Computed values

| Compound | Symmetry | Theory | Magnetocrystalline anisotropy coefficient [MJ/m³] | Magneto-crystalline anisotropy energy E_MCA [meV per magnetic atom] |
|---|---|---|---|---|
| Y2MnCo2 | No. 71 | r2SCAN+SOC | 0.48 | 0.094 |
| CoRh5Ga4 | No. 123 | r2SCAN+SOC | 0.46 | 0.38 |